First-principles data

compound	symmetry	method	electrical resistivity at 300 K [μΩ-cm]
Sc2RuAl	Fm-3m	DFT-PBEsol	20